formula & symmetry & case & method & result \\
\hline
orthorhombic Sc2OsSi2 & Pbam & - & r2SCAN & D_calc 6.75 g/cc; ΔE vs. competing phases 21 meV/atom; cohesive energy of the solid 5.97 eV atom⁻¹; D(EF) 0.39 per eV per atom \\
orthorhombic Cs2CuBi & Cmcm & - & r2SCAN+rVV10 & D_calc 5.47 g/cc; ΔE vs. competing phases 95 meV/atom; cohesive energy of the solid 2.38 eV atom⁻¹ \\
monoclinic Mg3W2N6 & C2/m & - & r2SCAN & D_calc 7.36 g/cc; ΔE vs. competing phases 224 meV/atom; cohesive energy of the solid 5.28 eV atom⁻¹ \\
CsTi9Sb6Te6 & P-31m & - & r2SCAN+rVV10 & D_calc 5.38 g/cc; ΔE vs. competing phases 29 meV/atom; cohesive energy of the solid 4.22 eV atom⁻¹; D(EF) 0.61 per eV per atom \\
monoclinic Ba3MgSi2O8 & C2/c & non-spin-polarized & r2SCAN & D_calc 5.17 g/cc; cohesive energy of the solid 6.05 eV atom⁻¹ \\
trigonal La3Dy3Cu2Si2S14 & P3 & - & r2SCAN+rVV10 & D_calc 5.06 g/cc; ΔE vs. competing phases 16 meV/atom \\
orthorhombic KLaCu2Sb2S6 & Pmn21 & - & r2SCAN+rVV10 & D_calc 4.42 g/cc; ΔE vs. competing phases 6 meV/atom; cohesive energy of the solid 4.09 eV atom⁻¹ \\
hexagonal TiW2C3 & P63/mmc & - & r2SCAN & D_calc 12.26 g/cc; ΔE vs. competing phases -9 meV/atom; cohesive energy of the solid 7.72 eV atom⁻¹; D(EF) 0.13 per eV per atom \\
Sr4Al6O12Te & I-43m & - & r2SCAN & D_calc 3.33 g/cc; ΔE vs. competing phases -14 meV/atom; cohesive energy of the solid 6.06 eV atom⁻¹ \\
tetragonal Ca3Al2Hf2SiO12 & I4122 & - & r2SCAN & D_calc 5.20 g/cc; ΔE vs. competing phases -19 meV/atom; cohesive energy of the solid 6.75 eV atom⁻¹ \\
rhombohedral La2MgHfO6 & R-3 & - & r2SCAN+U & D_calc 7.33 g/cc \\
monoclinic BiO(HCO3) & P21/c & - & r2SCAN+rVV10 & D_calc 6.28 g/cc; ΔE vs. competing phases 12 meV/atom; cohesive energy of the solid 4.82 eV atom⁻¹ \\